DFT results

compound  symmetry  functional  remark  excess enthalpy over a mechanical mixture of Fm-3m Sc2CuAl and Fm-3m Sc2AgAl [meV/atom]
cubic Sc8Cu3AgAl4  Pm-3m  DFT-LDA  doubtful: the cell and its end members may not have kept one structure  -1.491